Computed values

Crystal & Space group & Case & Theory & Remark & Result \\
\hline
CuSnO2 & P4mm & - & rev-vdW-DF2 & doubtful & density of states within about 0.2 eV of the Fermi level 0.410 states/eV per atom \\
orthorhombic PbGe$_9$ & Imm2 & -4.5% strain along the [100] axis, no transverse cell relaxation & PBE & - & density of states within about 0.2 eV of the Fermi level 0.079 states/eV per atom; energy relative to the unstrained cell 17.96 meV/atom; uniaxial stress, positive in tension -5.248 GPa \\
NaMgGa8 & C2/m & - & PBEsol & doubtful & density of states within about 0.2 eV of the Fermi level 0.260 states/eV per atom \\
cubic Al$_2$Ru & Fm$\bar{3}$m & - & r²SCAN+rVV10 & - & density of states within about 0.2 eV of the Fermi level 0.383 states/eV per atom; mean Fermi velocity 8.247 10⁵ m/s; shear modulus (Hill average) 44.98 GPa; Young's modulus (Hill average) 121.8 GPa; elastic constant C11 199.6 GPa; elastic constant C12 107.7 GPa \\
tetragonal Ba$_2$BiNbO$_6$ & P4/mmm & - & WC & - & density of states within about 0.2 eV of the Fermi level 0.127 states/eV per atom \\
Sn5GePb4 & Imm2 & - & PBE+D3 & - & density of states within about 0.2 eV of the Fermi level 0.148 states/eV per atom \\
tetragonal CoRuSn$_4$ & P4/mmm & - & PBE & - & density of states within about 0.2 eV of the Fermi level 0.722 states/eV per atom \\
ZnSiSe3 & - & sheet & LDA & - & density of states within about 0.2 eV of the Fermi level 0.239 states/eV per atom \\